- low-density a-InGaZnO₄ (ρ = 5.53 g/cm³), O atom (neighbours Ga at 1.82 Å (which has 4 O), Zn at 1.96 Å (4 O), In at 2.05 Å (5 O); 3.49 Å from the defect) at an O vacancy holding one H (charge +1; as H on metal; the missing O was bonded to 1 Ga and 2 Zn; nearest metals Ga at 1.7 Å, Zn at 1.8 Å, Zn at 2.4 Å, Zn at 3.3 Å and Zn at 3.4 Å): HSE06 on r²SCAN geometries (remark: such values missed their lab check; a learned potential made the glass; the sign means little, as η is near 1) quadrupole coupling C_Q of ¹⁷O 3.80 MHz, field-gradient asymmetry η 0.93
- gaseous Zr(cyclo[NSiH2NHSiH2])(N(CH3)2)3: ωB97X-D3(BJ) dipole moment 0.96 D
- Ge in Fd3̄m, under (111)[1̄1̄2] shear, all other stress components relaxed: r2SCAN lowest phonon frequency (over a small supercell's wavevectors without the translations, negative if imaginary, at 14% shear strain) 2.17 THz, lowest phonon frequency (over a small supercell's wavevectors without the translations, negative if imaginary, at 21% shear strain) 1.83 THz
- SiBr4 adsorbed on Si-terminated TaSi2(10-12): rev-vdW-DF2 (remark: this method missed its lab check) adsorption energy (negative if bound) -0.52 eV, formation energy (against HBr(g), SiH4(g) and H2(g)) -3.51 eV
- the gas-phase ion-pair formation e⁻ + SeOF → SeF⁺ + O⁻ + e⁻: B2GP-PLYP-D3(BJ)//ωB97X-D3(BJ) (remark: not checked against measurements) thermochemical threshold energy at 0 K 12.66 eV
- Si–Ge bond cleavage by aqueous OH⁻ in Si(OSiH₃)(GeH₃)₂-GeH₃ (a cluster model of SiGe beneath its native oxide), 3 extra explicit H2O, [etchant] = 1 M, associative pathway: ωB97M-V/C-PCM//B3LYP-D4 (remark: this method missed its lab check; the change with temperature is unreliable; rough, as its top isn't a saddle; ωB97M-V's barriers for Ge and SiGe are far above those from measured etch rates) log10 of the Eyring rate per bond in s⁻¹ (80 °C, 1 mol/L of etchant) 4.8
- asymmetric Σ3 [11̄0] tilt grain boundary with (11 11 1̄)/(115) boundary planes in fcc Cu: r2SCAN shortest Cu-Cu distance 2.39 Å
- Er-doped polar orthorhombic ZrO₂ (Pca2₁) with Er on 12.5% of cation sites and charge-compensating vacancies on 3.12% of O sites, zero stress, single Zr₂₈Er₄O₆₂ SQS, single domain, axis 1 ∥ long axis, axis 3 ∥ P (fluorite reference): LDA (remark: not checked against measurements; a more distorted form of the stress-free polar phase is lower) piezoelectric constant e33 -1.11 C/m², piezoelectric constant e31 0.65 C/m², piezoelectric constant e32 -1.20 C/m², piezoelectric constant e15 0.14 C/m², piezoelectric constant e24 0.88 C/m²
- LaF₃ (0001) surface, reaction La* + 3 F* + 3 Ga(NMe2)3(g) → La vacancy + La(NMe2)3(g) + 3 GaF(NMe2)2(g) at a top La atom (originally bonded to 9 F), cell area 1.33 nm²: RPBE//r²SCAN+rVV10 (remark: r2SCAN+rVV10 missed its lab check on which materials etch) overall reaction energy per atom removed 5.08 eV
- CNH* → NH* + C* step on the tetragonal MoSi₂(112) surface with Si termination: rev-vdW-DF2 (remark: not checked against measurements; the surface itself rearranges) reaction energy (each species adsorbed separately) -0.25 eV
- the gas-phase dissociative ionization e⁻ + MoCl2(CO)2 → MoCl(CO)2 + Cl⁺ + 2 e⁻: r²SCAN-D4//ωB97X-D3(BJ) (remark: not checked against measurements; a ground state's spin is unsure) thermochemical threshold energy at 0 K 17.23 eV
- aqueous cleavage of the Si-O bond of Si(CH3)2(CH2OC(O)(C(CH3)(=CH2)))-OCH3 by acid hydrolysis with H3O⁺, 3 extra explicit H2O, [etchant] = 1 M, associative pathway: ωB97M-V/SMD//B3LYP-D4 (remark: this method missed its lab check; the change with temperature is unreliable) Gibbs energy barrier at 80 °C (largest rise from the reactants or any minimum reached first) 67.5 kJ/mol, log10 of the Eyring rate per bond in s⁻¹ (80 °C, 1 mol/L of etchant) 2.9, Gibbs energy barrier at 160 °C (largest rise from the reactants or any minimum reached first) 84.6 kJ/mol, log10 of the Eyring rate per bond in s⁻¹ (160 °C, 1 mol/L of etchant) 2.8
- perovskite CaTiO3 with 2 La for Ca and 2 Al for Ti in 8 formula units, one quasi-random cell, stress-free: PBEsol (remark: not checked against measurements; the perovskite cell's tilts and polarity may come from its cation order) energy relative to 0.75 perovskite CaTiO3 + 0.25 perovskite LaAlO3 44.0 meV per formula unit
- W in Im3̄m, S trapped at a vacancy, equilibrated vacancies, P_H₂S = P_H₂ = 1 bar, provided no compound phase forms: RPBE on rescaled r²SCAN geometries (remark: not checked against measurements) log10 of the solubility in S atoms per host atom (100 °C) -38.6, log10 of the solubility in S atoms per host atom (400 °C) -21.9, log10 of the solubility in S atoms per host atom (800 °C) -14.1
- MgO:Be (rock salt, 1 Be_Mg in 16 f.u.), (001)-oriented film under 0% biaxial strain, space group R3m, pseudocubic setting with a ≤ b: PBEsol on r²SCAN+rVV10 geometries (remark: not checked against measurements) mean Born effective charge of O along a -1.97 e, mean Born effective charge of O along b -1.97 e, mean Born effective charge of O along c -1.97 e
- CH3C(O)CHC(CH2)O adsorbed on Al/Ir-terminated IrAl(110): rev-vdW-DF2 (remark: this method missed its lab check) formation energy (against CH4(g), H2O(g) and H2(g)) 4.11 eV